Simulation summary

Formula & Symmetry & Case & Functional & Remark & Result \\
\hline
monoclinic hafnium oxide & P2$_1$/c & Cu on the Hf site, net spin 2 μB at charge +1 and 1 μB at charge 0 & DD-r2SCAN & the same atoms are lower as another defect; the spin is unsure; from an extrapolated curve; such values missed their lab check & relaxation energy (charge +1, from the geometry of charge 0) 1.06 eV; Huang Rhys factor (charge +1, from the geometry of charge 0) 35 \\
alpha-quartz silica & - & Cu interstitial defect, net spin 0 μB at charge +1 and 1 μB at charge 0 & HISS & one charge is never the lowest (negative U); such values missed their lab check & relaxation energy (charge +1, from the geometry of charge 0) 3.17 eV \\
β-silicon nitride & P6$_3$/m & Ge on the N site, on the N site with 3 Si neighbours at a mean 1.73 Å, net spin 1 μB at charge 0 and 0 μB at charge -1, in a metastable form at charge -1 & HISS & one charge is never the lowest (negative U); such values missed their lab check & relaxation energy (charge 0, from the geometry of charge -1) 0.75 eV; Huang Rhys factor (charge 0, from the geometry of charge -1) 9.0; effective phonon energy (charge 0, along the 0/-1 configuration coordinate) 74 meV; relaxation energy (charge -1, from the geometry of charge 0) 0.76 eV; Huang Rhys factor (charge -1, from the geometry of charge 0) 9.0; effective phonon energy (charge -1, along the 0/-1 configuration coordinate) 75 meV \\